DFT results

monoclinic Al<sub>4</sub>CdP<sub>3</sub>SbSe (Pm) / WC (remark: doubtful: it includes the strain energy of another functional's geometry) / formation enthalpy: -0.5 eV atom⁻¹
6H-BaRuO3 (P63/mmc) / HSE06 (remark: doubtful: it includes the strain energy of another functional's geometry) / formation enthalpy: -1.8 eV atom⁻¹
tetragonal Cu<sub>4</sub>MnS<sub>5</sub> (I-4) / MACE-MPA-0 (machine-learned potential) / formation enthalpy: -0.3 eV atom⁻¹
Zn7Ga3 (P-1) / r²SCAN / formation enthalpy: 0.1 eV atom⁻¹
Ba2VO4 (P21/c) / HSE06 (remark: doubtful: it includes the strain energy of another functional's geometry) / formation enthalpy: -2.9 eV atom⁻¹
hexagonal CuNbSe<sub>2</sub> (P6<sub>3</sub>mc) / PET-OMat-S (machine-learned potential) / formation enthalpy: -0.6 eV atom⁻¹
trigonal CaNi<sub>3</sub>Sr (P3m1) / WC (remark: doubtful: it includes the strain energy of another functional's geometry) / formation enthalpy: -0.1 eV atom⁻¹
tetragonal AgBa<sub>4</sub>F<sub>4</sub>Li<sub>2</sub>NaTe<sub>4</sub> (I-42m) / PET-MAD-S 1.6 (machine-learned potential) / formation enthalpy: -2.5 eV atom⁻¹
monoclinic GeSeSn<sub>2</sub>Te<sub>3</sub> (Cm) / PET-OMAD-S (machine-learned potential) / formation enthalpy: -0.2 eV atom⁻¹
monoclinic BaO<sub>3</sub>Sb (C2/m) / PBEsol / formation enthalpy: -2.1 eV atom⁻¹
tetragonal Pt<sub>5</sub>Rh<sub>3</sub> (I4/mmm) / WC (remark: doubtful: it includes the strain energy of another functional's geometry) / formation enthalpy: 0.0 eV atom⁻¹
orthorhombic platinum diselenide (PtSe<sub>2</sub>) (Pnma) / PBEsol / formation enthalpy: -0.3 eV atom⁻¹